[transition-state theory on rev-vdW-DF2//r²SCAN+rVV10] amorphous SiO₂ with 4.1 OH/nm², reaction O-H* + HfCl4 → O-HfCl3* + HCl at a full inhibitor layer of acetic acid (bound by AcOH + OH* → C2H3O2* + H2O; 3.4 per nm²), 10 Pa gas pressure, 1.45 nm² cell (remark: not checked against measurements; one patch of a glass that a learned potential made; the slab has a lower form; with estimated vibrations): log10 of net reaction events per site per second at 150 °C, disregarding competing reactions = -1.4, log10 of net reaction events per site per second at 250 °C, disregarding competing reactions = -1.1, log10 of net reaction events per site per second at 350 °C, disregarding competing reactions = -1.1